Calculated properties

KRbInNaCl6 [F-43m] was studied in PET-OMat-S (machine-learned potential), where its cell volume per atom equals 29.6 Å^3/atom. Li2TaNbO6 [P4/m] (pressurized to 3 GPa) was studied in MACE-MPA-0 (machine-learned potential), where its cell volume per atom equals 11.5 Å^3/atom. In experiments on Mg3NF3 (Pm-3m), a = 4.216 Å (cubic, powder X-ray diffraction) and the density is 3.18 g/cm³ (cubic, X-ray density, powder X-ray diffraction). Within GGA-PBEsol, Mg3NF3 [Pm-3m] is found to have a cell parameter a of 4.218 angstrom, a density ρ of 3.185 g/cm³ and an average nearest-neighbor distance of 2.109 angstrom. As measured, unstrained Co (P63/mmc) has an ordered moment of 1.72 μB (for Co, 0 K, neutron diffraction). hcp Co [P63/mmc] (+3.6% biaxial strain in the (0001) plane, other dimensions held) was studied in LDA, where its density of states N(E) averaged over approximately EF ± 0.2 eV equals 0.922 states/eV per atom, its spin polarization near the Fermi level equals -59.69 % and its highest spin moment of any atom equals 1.631 μ_B.